First-principles data

An ordered monolayer of the phosphonic acid C18H39O3P (R-PO(OH)2 → RPO3H* + ½ H2, R = octadecyl) on bare CoSi2(111), ending in a Si-Co-Si trilayer was studied in BEEF-vdW on rev-vdW-DF2 geometries (remark: not checked against measurements; a small difference, which magnifies errors; at one density or more, a proton has passed between the heads, so the equation gives their average form; at one density or more, includes a rearrangement of the surface), where its reaction energy per added molecule (on going from 3.28 to 4.10 per nm², negative if favourable) equals -3.1 eV. Within rev-vdW-DF2, an ordered monolayer of the sulfonic acid C18H38O3S (R-SO3H → RSO3* + H*, R = octadecyl, H* on a surface anion) on clean hexagonal La2O3(0001) (remark: not checked against measurements; a small difference, which magnifies errors; at one density or more, includes a rearrangement of the surface) is found to have a reaction energy per added molecule (on going from 2.99 to 3.74 per nm², negative if favourable) of -4.0 eV and a reaction energy per added molecule (on going from 3.74 to 4.99 per nm², negative if favourable) of -0.1 eV. Within rev-vdW-DF2, an ordered monolayer of the amine C12H27N (R-NH2 → RNH2*, R = dodecyl) on bare rutile TiO2(110) (remark: not checked against measurements; sensitive to the slab's thickness; a small difference, which magnifies errors) is found to have a reaction energy per added molecule (on going from 2.61 to 3.49 per nm², negative if favourable) of -1.5 eV. Within r²SCAN+rVV10 on rev-vdW-DF2 geometries, an ordered monolayer of the alcohol C10H5F17O (R-OH → RO* + ½ H2, R = 1H,1H,2H,2H-perfluorodecyl) on bare Ru(0001) (remark: not checked against measurements; a small difference, which magnifies errors) is found to have a reaction energy per added molecule (on going from 2.27 to 2.65 per nm², negative if favourable) of -2.8 eV and a reaction energy per added molecule (on going from 2.65 to 3.17 per nm², negative if favourable) of -1.4 eV.